| crystal | space group | case | functional | remark | work function φ [eV] |
|---|---|---|---|---|---|
| Zr3Pt3ZnAl2(010) | Amm2, No. 38 | slab thickness = 18.3 Å | PBEsol | - | 4.05 |
| Sr2NiCuP2(11-20) | P-6m2, No. 187 | slab thickness = 9.9 Å | HSE06 | - | 3.40 |
| NbRhAl2 | - | slab model of the (110) surface, ca. 8 Å thick, in the ordered crystal's own setting | HISS | - | 4.38 |
| Sc3As2S(10-10) | P-3m1, No. 164 | slab thickness = 16.3 Å | optPBE-vdW | - | 4.10 |
| V2MoPd | P4/mmm | (110) surface, 8.7 Å film | r2SCAN+SOC | - | 4.57 |
| ScAuAg | - | slab model of the (110) surface, approximately 7 Å thick | r²SCAN | - | 4.12 |
| Ca8Y(001) | I4/mmm, No. 139 | slab thickness = 5.4 Å | LDA | - | 2.51 |
| ordered CoTeCl0.5Br0.5 | Pmm2, No. 25 | ultrathin sheet, layer number N = 1 | PBEsol+SOC | doubtful | 6.01 |
| Pd3Au4Cu(010) | C2/m, No. 12 | slab thickness = 8.0 Å | PBEsol | - | 5.35 |
| Cs2TcF6 | P-3m1 | (11-20) surface, 12.4 Å film | r²SCAN | - | 4.17 |
| HfGe2BiO8(100) | I-4m2, No. 119 | slab thickness = 10.2 Å | LDA | - | 7.03 |
| Y5RuCu4 | - | slab model of the (110) surface, thickness of about 7 Å, with substitution of the outermost Cu by Au | HSEsol | - | 3.57 |
| InSn2(001) | I4/mmm, No. 139 | slab thickness = 7.4 Å | LDA+SOC | - | 4.24 |
| Cu3Al(10-10) | P6_3/mmc, No. 194 | slab thickness = 8.9 Å | HSE12s | doubtful | 4.48 |
| MnFe4Ni5(101) | P4/m, No. 83 | slab thickness = 8.9 Å | PBEsol | - | 4.29 |
| NiAgIn2(010) | Imm2, No. 44 | slab thickness = 8.6 Å | HISS | doubtful: the cells may differ in a second way, such as a distortion that only some of them made, so their differences needn't come from the stated change | 3.91 |